mBEEF predicts that the neutral point defect Al_Sc in Heusler AlAu₂Sc (32 atoms/cell) has a density of states within about 0.4 eV of the Fermi energy of 0.388 states/eV per atom.
r2SCAN+SOC predicts that AlRu₂W (Fm3̄m, no. 225) has a density of states within about 0.4 eV of the Fermi energy of 0.974 states/eV per atom.
vdW-DF2 gives the neutral point defect Taᵢ in Br₄Cs₂F₂Ta (C2/m, no. 12) (36 atoms/cell) a density of states within about 0.4 eV of the Fermi energy of 0.304 states/eV per atom.
PBEsol predicts that the point defect Au_Sn in SnTi₃ (Pm3̄m, no. 221) (1 out of 8) has a density of states within about 0.4 eV of the Fermi energy of 1.413 states/eV per atom.
OFR2 gives the neutral point defect V_Ba in ordered Ba₀.₅Ca₀.₅ZnSn (P3̄m1, no. 164) (24 atoms/cell) (remark: doubtful) a density of states within about 0.4 eV of the Fermi energy of 0.406 states/eV per atom.
BEEF-vdW predicts that CrPt6In (P4/mmm) has a density of states within about 0.4 eV of the Fermi energy of 0.946 states/eV per atom, a spin polarization near the Fermi level of 41.24 % and a highest spin magnetic moment among all atomic sites of 2.708 μB.
MS0 gives Ba₈Pt₃Rh (R3̄m, no. 166) a density of states within about 0.4 eV of the Fermi energy of 0.583 states/eV per atom.
PBEsol gives Si substituting for As in MoAs (P3m1) (1 in 18) a density of states within about 0.4 eV of the Fermi energy of 0.475 states/eV per atom.
PBEsol gives Fe substituting for Ru (site 1 of 4) in Ru7CoAl8 (Cmmm) (1 in 14) a density of states within about 0.4 eV of the Fermi energy of 0.743 states/eV per atom, a spin polarization near the Fermi level of -8.11 % and a highest spin magnetic moment among all atomic sites of 1.902 μB.
r2SCAN+SOC predicts that O substituting for N (site 1 of 4) in HfZr7N8 (P-6m2) (12.5% O) has a density of states within about 0.4 eV of the Fermi energy of 0.284 states/eV per atom.
HISS predicts that the neutral point defect Nᵢ in In₃Ir₂Mg₃Pt (P6̄2m, no. 189) (27 atoms/cell) has a density of states within about 0.4 eV of the Fermi energy of 0.312 states/eV per atom.
r2SCAN+rVV10 gives the neutral point defect V_Y in Ga₂YZn₆ (P4/mmm, no. 123) (36 atoms/cell) (remark: doubtful) a density of states within about 0.4 eV of the Fermi energy of 0.242 states/eV per atom.
r2SCAN+D3(BJ) predicts that the neutral point defect Taᵢ in MoNb₂S₈Ta (Cm, no. 8) (24 atoms/cell) (remark: doubtful: the cells may differ in a second way, such as a distortion that only some of them made, so their differences needn't come from the stated change) has a density of states within about 0.4 eV of the Fermi energy of 0.395 states/eV per atom.
PBEsol predicts that the point defect S_Cl in Bi₂ClO₄Sm (P4/mmm, no. 123) (1 out of 4) has a density of states within about 0.4 eV of the Fermi energy of 0.703 states/eV per atom, a spin polarization near the Fermi level of 95.10 %, a total spin moment per cell of 19 μB and a highest spin magnetic moment among all atomic sites of 4.864 μB.
PBEsol gives the neutral point defect V_La (next to 2 In and 10 La) in InLa₇ (Fm3̄m, no. 225) (32 atoms/cell) a density of states within about 0.4 eV of the Fermi energy of 1.403 states/eV per atom.
vdW-DF-C09 gives Sr3Ir4Sn4 (I-42m) a density of states within about 0.4 eV of the Fermi energy of 0.479 states/eV per atom.
PBEsol gives Cu substituting for Zn in Mg6IrZn (I4/mmm) (1 in 9) a density of states within about 0.4 eV of the Fermi energy of 0.319 states/eV per atom.
r2SCAN predicts that the point defect As_Si (site 3 of 4) in ordered Sn₀.₁₂₅Ge₀.₆₂₅Si₀.₂₅ (P3m1, no. 156) (doped with 6.25% arsenic) has a density of states within about 0.4 eV of the Fermi energy of 0.126 states/eV per atom.
PBEsol predicts that a neutral Al vacancy (site 5 of 7) in CoAl3 (P-1) (32-atom cell) has a density of states within about 0.4 eV of the Fermi energy of 0.386 states/eV per atom.
HSE12s gives the neutral point defect Sᵢ in NbS₂Se₂Sn (P3̄m1, no. 164) (24 atoms/cell) a density of states within about 0.4 eV of the Fermi energy of 0.170 states/eV per atom.
r2SCAN gives the point defect As_Si (site 1 of 4) in Fe₃MnSi₈ (P4/mmm, no. 123) (doped with 6.25% arsenic) (remark: doubtful: the cell isn't fully relaxed) a density of states within about 0.4 eV of the Fermi energy of 0.341 states/eV per atom, a spin polarization near the Fermi level of 29.68 %, a total spin moment per cell of 1.889 μB and a highest spin magnetic moment among all atomic sites of 0.367 μB.
rSCAN predicts that N₂WZn (P6₃mc, no. 186) has a density of states within about 0.4 eV of the Fermi energy of 0.040 states/eV per atom.
r2SCAN+D3(BJ)-ATM predicts that a neutral Pt vacancy in V6PtGa (Pm-3) (32-atom cell) has a density of states within about 0.4 eV of the Fermi energy of 1.175 states/eV per atom.
HSE06 predicts that AuCu₃ (Pmmm, no. 47) has a density of states within about 0.4 eV of the Fermi energy of 0.232 states/eV per atom.
HSE06 predicts that the point defect Cd_Ga (14-fold site) in Ga₃RuSc (Pm3̄m, no. 221) (1 out of 18) has a density of states within about 0.4 eV of the Fermi energy of 0.290 states/eV per atom.
PBEsol predicts that the neutral point defect Vac_Ti (12-fold site) in Ti₅V₈ (R3̄m, no. 166) (52 atoms/cell) has a density of states within about 0.4 eV of the Fermi energy of 1.623 states/eV per atom.
PBEsol predicts that Ge substituting for Ga (10-fold site) in BaZn2Ga6 (P4/mmm) (1 in 24) has a density of states within about 0.4 eV of the Fermi energy of 0.331 states/eV per atom.
PBEsol gives the neutral point defect V_Ti in O₆Sr₂TaTi (Fm3̄m, no. 225) (40 atoms/cell) a density of states within about 0.4 eV of the Fermi energy of 0.003 states/eV per atom.
HSE03 predicts that the point defect In_Ir in CoGe₄Ir (P4/mmm, no. 123) (1 out of 4) has a density of states within about 0.4 eV of the Fermi energy of 0.296 states/eV per atom.
SOGGA predicts that the neutral point defect Geᵢ in Ge₂MgSrZn₂ (P3̄m1, no. 164) (24 atoms/cell) has a density of states within about 0.4 eV of the Fermi energy of 0.293 states/eV per atom.
r2SCAN gives the point defect Al_Ga in CaGaSc (P4/nmm, no. 129) (1 out of 8) (remark: doubtful: the average over energy may be far from the value at the Fermi level itself, and can even change the other way) a density of states within about 0.4 eV of the Fermi energy of 0.572 states/eV per atom.
LDA predicts that the neutral point defect V_Hf (site 2 of 2) in C₃Hf₄N₃Nb₂ (P2/m, no. 10) (24 atoms/cell) has a density of states within about 0.4 eV of the Fermi energy of 0.243 states/eV per atom.